Q: What does DFT (r2SCAN) give for TiCoCu [#107] (P = 2.5 GPa)?
A: The volume change is -1.505 %.

Task: estimate the r2SCAN+D3(BJ) result for GeTiSe₃ [#148] (P = 3 GPa).
Answer: volume change -6.751 %

Task: estimate the DFT (PBEsol) result for Al₄N₂AsSb [#156] (P = 10 GPa).
Answer: volume change -8.799 %

Task: estimate the DFT (r2SCAN) result for ordered Tl₂Se₂.₅Te₀.₅ [#87] (P = 1 GPa).
Answer: volume change -2.496 %

Q: What does DFT (r2SCAN) give for Pt₅SnSb [#123] (P = 6 GPa)?
A: The volume change is -2.790 %.

Q: What does DFT (r2SCAN) give for Ba2RuPbS6 [P4/mmm] (at 1 GPa)?
A: The volume change is -1.631 %.

Task: estimate the r2SCAN+D3(BJ) result for Al₃B₅N₈ [#187] (P = 6 GPa).
Answer: volume change -13.82 %

Q: What does DFT (r2SCAN) give for BaVCoP2 [I-4m2] (at 3 GPa)?
A: The volume change is -3.436 %.